DFT results

Formula	Case	Theory	d_min(Re-Re) in the cluster [Å]	d_min to surface Ag [Å]	Overall charge state of the cluster from Bader charge analysis [e]	μ_spin(cluster), Hirshfeld [Bohr magnetons]	E_adh, frozen free-cluster reference (positive = bound) [eV]
a 6-atom Re cluster on Ag(111)	lowest flat-lying form	r2SCAN+rVV10	2.25	2.74	0.42	4.2	10.18